AlB2 (P6/mmm), Co substituting for Al, 1 in 18; PBEsol+SOC (remark: doubtful); DOS within ~0.4 eV of E_F: 0.141 states/eV per atom; net μ_spin per cell: 1.832 Bohr magnetons
GaInAl4Se6 (Cm, #8); PET-OMAD-S+D3(BJ) (machine-learned potential); formation energy per atom: -0.56 eV atom⁻¹
Ti2Sm2O5S2 (I4/mmm, #139), (1 0 1) face, d_slab = 11.2 Å; MACE-MPA-0 (machine-learned potential); surface formation energy: 0.91 J m⁻²
CaNiN (calcium nickel nitride) (P42/mmc, #131); HSE06; DOS within ~0.4 eV of E_F: 0.371 states/eV per atom
AlMn4Ge (Pmc21, #26), Ga_{Al} center, 1/4 substitution; r2SCAN (remark: doubtful: the cells may differ in a second way, such as a distortion that only some of them made, so their differences needn't come from the stated change); DOS within ~0.4 eV of E_F: 0.572 states/eV per atom; spin polarisation near the Fermi level: -33.98 %; net μ_spin per cell: 53.85 Bohr magnetons; maximum atom-resolved spin moment: 3.596 Bohr magnetons
Ag5Cu4 (C2/m), Pt substituting for Ag (site 2 of 3), 1 in 20; BEEF-vdW; DOS within ~0.4 eV of E_F: 0.299 states/eV per atom
TaNb2VN4 (P-6m2), neutral Nb-on-V antisite, 32-atom cell, from the pure elements; r2SCAN; formation energy: -0.25 eV
CoRh4 (R-3m, #166), (11-20) face, d_slab = 6.6 Å; r2SCAN+rVV10; electron work function: 4.47 eV